First-principles data

Within PBEsol, rhombohedral BaCu2In in R-3m, no. 166 (remark: without LO-TO splitting) is found to have a highest-frequency Γ mode without LO–TO splitting of 200 1/cm.
Within r2SCAN, tetragonal ZrVSn in I4/mmm, no. 139 is found to have a ρ of 7.373 g cm⁻³, an average distance from each atom to its closest neighbor of 2.802 angstrom, a unit-cell edge length a of 3.937 angstrom, a cell parameter along the c axis of 15.16 angstrom and a mean bond length between the Sn site and its 9 nearest neighbours of 2.838 angstrom.
orthorhombic MgSnS3 in Pnma, no. 62 was studied in vdW-DF2 (remark: doubtful: it relaxed to a cell whose proportions differ from the given one's by over 8%), where its formation energy per atom equals -0.8 eV/atom.
Within DD-RSH-CAM, YInGa2N4 in I-4 is found to have a calculated Eg^dir of 2.884 eV.
tetragonal Ti5Co in P4/mmm, no. 123 was studied in AM05, where its density of states N(E) averaged over approximately EF ± 0.2 eV equals 1.228 states/eV per atom, its electron spin polarization in an energy window around EF equals -2.09 % and its maximum atom-resolved spin moment equals 0.251 Bohr magnetons.
Within PBEsol, MgMo2O4 in Fd-3m (at 6 GPa) is found to have a V/N of 11 Å^3/atom.
Within WC, trigonal BaSi2 (-0.75% biaxial strain in the (0001) plane) is found to have a density of states N(E) averaged over approximately EF ± 0.2 eV of 0.323 states/eV per atom and a mean magnitude of the group velocity on the Fermi surface of 5.690 10⁵ m/s.
Within r2SCAN, rhombohedral CdNiC2O6 in R-3, no. 148 (-2% biaxial strain in the (0001) plane) is found to have a V/N of 10 Å^3/atom.
Within r2SCAN, Hf2CrPd in Fm-3m is found to have a bulk modulus K of 161 GPa.
dehydroxylated pyrophyllite (Al2Si4O11) in P-1, no. 2 (+0.75% uniaxial strain along [010]) was studied in SG4, where its calculated band gap equals 4.4 eV.
tetragonal YScCu in I4mm, no. 107 (on the lattice of YScAg) was studied in PBEsol (remark: doubtful: two programs disagree under PBEsol), where its unscreened plasma frequency along c equals 1.843 eV, its in-plane ρ0 × λ (⊥ c) equals 12.12 10⁻¹⁶ Ω m² and its ρ0λ along c equals 24.12 10⁻¹⁶ Ω m².
cubic ZrHfZn4 in F-43m, no. 216 (on the lattice of ZrTiZn4) was studied in SCAN+rVV10, where its density of states N(E) averaged over approximately EF ± 0.2 eV equals 1.130 states/eV per atom.